First-principles data

We ran DFT-r2SCAN on Hf2Ni2Cu2InAl in P-4m2, tetragonal and found that its colour CIELAB (L*) is 70, its colour CIELAB (a*) is 5, its colour CIELAB (b*) is 4 and its colour CIELAB (C*) is 7.

When Mg8Ag2Sn in C2/m, monoclinic is calculated with DFT-r2SCAN, the colour CIELAB (L*) is 91, the colour CIELAB (a*) is 1, the colour CIELAB (b*) is -1 and the colour CIELAB (C*) is 1.

We ran DFT-r2SCAN on PdAu4Zn in C2/m and found that its colour CIELAB (L*) is 82, its colour CIELAB (a*) is 3, its colour CIELAB (b*) is 8 and its colour CIELAB (C*) is 9.

We ran DFT-r2SCAN on Sc4RhAl in F-43m, cubic and found that its colour CIELAB (L*) is 80, its colour CIELAB (a*) is -3, its colour CIELAB (b*) is 5 and its colour CIELAB (C*) is 6.

When CaY2ScAs4 in P2/m, monoclinic is calculated with DFT-r2SCAN, the colour CIELAB (L*) is 61, the colour CIELAB (a*) is 2, the colour CIELAB (b*) is 0.00 and the colour CIELAB (C*) is 2.

When Ti2V2C3 in C2/m is calculated with DFT-r2SCAN, the colour CIELAB (L*) is 74, the colour CIELAB (a*) is 2, the colour CIELAB (b*) is 3 and the colour CIELAB (C*) is 4.

When HfNiAl3 in Pnma, orthorhombic is calculated with DFT-r2SCAN, the colour CIELAB (L*) is 77, the colour CIELAB (a*) is 2, the colour CIELAB (b*) is -1 and the colour CIELAB (C*) is 2.

When La3Ni4Sn2 in C2/m is calculated with DFT-r2SCAN, the colour CIELAB (L*) is 77, the colour CIELAB (a*) is 2, the colour CIELAB (b*) is 4 and the colour CIELAB (C*) is 4.